a single Rh adatom on Cu(110) by PBEsol (remark: the same calculation in r2SCAN+rVV10 missed its lab check on metal adatoms) => atomic adsorption energy with respect to the isolated atom (negative means binding) -5.390 eV
Mo monomer on Ru(0001) with a quarter of the first-layer atoms replaced by Mg by r2SCAN+rVV10 (remark: this method missed its lab check on metal adatoms; the slab's magnetism may be an artefact; the added element's arrangement is assumed) => atomic adsorption energy with respect to the isolated atom (negative means binding) -5.438 eV